near-interface N dangling bond with mixed back bonds (two Ga, one Al) for SiO2 on polar-oriented Al0.25Ga0.75N, 0.8 Å into the Al0.25Ga0.75N from interface 2, the N face, (000-1), of Al0.25Ga0.75N against SiO2, total charge 0, reaction: N• + H2 → N-H + H
functional: r2SCAN+rVV10
remark: one path at one site in one model; the top is that of the reactants' approach, before the bond breaks; not checked against measurements
transition-state energy relative to the isolated neutral dangling bond and gas-phase H2: 0.45 eV